First-principles data

optPBE-vdW run on SrPd₂SiAs (#107) finished: density of states within about 0.4 eV of the Fermi level = 0.500 states/eV per atom
DFT (r2SCAN) run on NiB (#63), substitutional Ge on the Ni site, 1 out of 12 finished: density of states within about 0.4 eV of the Fermi level = 0.400 states/eV per atom
DFT (r2SCAN) run on Y5Si3 (P63/mcm), Au substituting for Si, 1 in 12 finished: density of states within about 0.4 eV of the Fermi level = 0.637 states/eV per atom
rVV10 run on HfIrGa₅ (#123), substitutional Ge on the Ga site (12-fold site), 10% Ge substitution finished: density of states within about 0.4 eV of the Fermi level = 0.376 states/eV per atom